Simulation summary

* K2Mg2Si2O7 (space group P-31m): r2SCAN meta-GGA lowest optical phonon frequency at Γ (imaginary shown as negative) 135.3 cm^-1
* F6 Si1 Sr1 (space group R-3): PET-MAD-S 1.6 (machine-learned potential) average volume per atom 14 Å3/atom